r²SCAN+rVV10 with HSE06 band edges predicts that BiVO4(010) (C2/c) with a GeAsSe(001) (Pnna) overlayer, coincidence cell 2 has a valence band offset E_v(film) − E_v(substrate) of 1.43 eV and a conduction band offset E_c(film) − E_c(substrate) of 0.572 eV.